Computed values

diamond cubic Si (Fd-3m), N on Si's site next to S on Si's site, charge 0, spin 1/2, about C3v symmetry, nucleus: Si with 4 Si at 2.35 to 2.36 Å, 3.84 Å from the atom with the most spin, mean of 3 alike
functional: r2SCAN on HSE06 geometries
remark: the cell is far too small for this state; sensitive to the k-mesh
net spin on the atom (in its Voronoi cell): 0.007 electrons

3C-SiC, Ag at the Si position (Ag_Si), 3C polytype, charge +1, spin 1, about C3v symmetry, nucleus: Si with 4 C at 1.85 to 1.88 Å, 1.85 Å from the atom with the most spin, mean of 6 alike
functional: HSE06
net spin on the atom (in its Voronoi cell): 0.011 electrons
net s spin on the atom (in its PAW sphere): -0.002 electrons
net p spin on the atom (in its PAW sphere): -0.004 electrons
net d spin on the atom (in its PAW sphere): 0.010 electrons

HfO2 (Pca21), Zr–Ti defect pair (Zr_Hf–Ti_Hf), charge -2, spin 1, about C1 symmetry, nucleus: Zr with 7 O at 2.03 to 2.35 Å, part of the defect, 3.67 Å from the atom with the most spin
functional: PBEsol on HSE06 geometries
remark: the electron may be partly the host's own
net spin on the atom (in its Voronoi cell): 0.032 electrons